DFT results

CH₂ adsorbed on Ru(0001) bearing a monolayer H overlayer in fcc hollows, adsorbed as the whole molecule, 0.99 per square nanometre by r2SCAN+rVV10 (remark: a bond of the surface opens) => shortest C(adsorbate)-Ru(surface) bond length 2.32 Å, shortest C(adsorbate)-H(surface) bond length 1.10 Å, maximum adsorption-induced C–H bond length change 0.026 Å